crystal & space group & system & method & remark & result \\
\hline
Zn3MgSe4 & P-43m, #215 & Sb on the Zn site, ordered alloy & r2SCAN & - & unpaired electrons (charge +2) 1; unpaired electrons (charge +1) 0.0; unpaired electrons (charge 0) 1; unpaired electrons (charge -1) 0.0; local moment on the Sb atom (charge +2, in its PAW sphere) 0.09 μB; local moment on the Sb atom (charge 0, in its PAW sphere) 0.30 μB \\
Ta(110) at a terrace loading of 0.8 F/nm² & - & etch step *TaF4 + *F → TaF5(g) (the Ta is an adatom, and takes F from the terrace), periodic surface cell, 1.23 nm² in area & RPBE//r²SCAN+rVV10 & not checked against measurements; other bonds change too & reaction energy (to the separated products) 1.55 eV; reaction energy (to the adsorbed products, before desorption) 0.47 eV; desorption energy of the gaseous product 1.09 eV; desorption energy of the gaseous product (from its lowest adsorbed form found) 0.06 eV \\